orthorhombic Cu2SO4 (space group Fddd, #70) by r2SCAN+rVV10 → bulk modulus 72 GPa